Computed values

Ba₂SnSb₂ (space group Cmc2₁, No. 36); r2SCAN+rVV10 and r2SCAN (remark: signs depend on the cell's orientation); piezoelectric strain coefficient d15: -15.8 pC/N; piezoelectric strain coefficient d24: -20.8 pC/N; piezoelectric strain coefficient d31: -5.2 pC/N; piezoelectric strain coefficient d32: -1.3 pC/N; piezoelectric strain coefficient d33: 7.5 pC/N
BaSrAg2S2F2 (space group P4mm); r2SCAN meta-GGA (remark: signs depend on the cell's orientation); piezoelectric strain coefficient d15: -8.1 pC/N; piezoelectric strain coefficient d31: -2.0 pC/N; piezoelectric strain coefficient d33: 2.3 pC/N
BGO (bismuth orthogermanate); r2SCAN meta-GGA (remark: signs depend on the cell's orientation); piezoelectric strain coefficient d14: -0.8 pC/N; vs observed: piezoelectric coefficient d14 0.87 pC/N (cubic -43m, single crystal)
Ta₁₂MoO₃₃ (space group C2, No. 5); r2SCAN meta-GGA (remark: signs depend on the cell's orientation); piezoelectric strain coefficient d34: 0.3 pC/N; piezoelectric strain coefficient d36: -0.6 pC/N